According to r2SCAN, a carbon–niobium defect pair (C_O–Nb_Hf) in monoclinic HfO2 (#14) (charge +3, at a 3-fold site of O, C1 symmetry, atom: the defect's C, with 2 O, 1 Nb and 2 Hf as neighbours) (remark: the structure may be metastable in r2SCAN) has a single-atom (Einstein) wavenumber (stiffest axis, with all other atoms held) of 866 cm-1, a single-atom (Einstein) wavenumber (middle axis, with all other atoms held) of 684 cm-1 and a single-atom (Einstein) wavenumber (softest axis, with all other atoms held) of 465 cm-1.